DFT results

When a neutral Ta-on-Mo antisite (next to 5 Ge and 4 Si) in TaMo3Si2Ge6 (space group Pm) (24-atom cell) is calculated with HSE06, the near-Fermi-level density of states (DOS, window half-width ≈ 0.4 eV) is 0.214 states/eV per atom.
When CuTi4InSe8 (space group I-4m2) is calculated with PBEsol, the near-Fermi-level density of states (DOS, window half-width ≈ 0.4 eV) is 0.600 states/eV per atom, the spin polarization near E_F is 26.69 % and the max. atomic spin moment m_s is 0.415 Bohr magnetons.
When a Sn-for-In substitution (SnIn) (next to 12 Cu, 3 Hf and 1 In) in In3Cu8Hf (space group No. 8) (sublattice concentration 1/9) is calculated with optPBE-vdW, the near-Fermi-level density of states (DOS, window half-width ≈ 0.4 eV) is 0.320 states/eV per atom.
We ran r2SCAN+SOC on an In-for-Zn substitution (InZn) in ZnPt4Mg3 (space group No. 12) (sublattice concentration 1/4) (remark: doubtful) and found that its near-Fermi-level density of states (DOS, window half-width ≈ 0.4 eV) is 0.238 states/eV per atom.
We ran HSE06 on Co substituting for Ru in RuIr3 (space group I4/mmm) (1 in 8) and found that its near-Fermi-level density of states (DOS, window half-width ≈ 0.4 eV) is 0.617 states/eV per atom, its spin polarization near E_F is -3.42 % and its max. atomic spin moment m_s is 2.374 Bohr magnetons.
When Ce substituting for Mo in Mo (space group Im-3m) (1 in 32) is calculated with PBEsol (remark: doubtful), the near-Fermi-level density of states (DOS, window half-width ≈ 0.4 eV) is 0.660 states/eV per atom.
We ran HSE06+D3(BJ) on a neutral Te monovacancy (VTe) in Pt3TeS3Se2 (space group No. 156) (periodic cell with 36 atoms) and found that its near-Fermi-level density of states (DOS, window half-width ≈ 0.4 eV) is 0.144 states/eV per atom.
When a La-for-Sr substitution (LaSr) (next to 12 Al, 1 Ca and 3 Sr) in Al8CaSr3 (space group No. 8) (sublattice concentration 1/9) is calculated with r2SCAN, the near-Fermi-level density of states (DOS, window half-width ≈ 0.4 eV) is 0.467 states/eV per atom.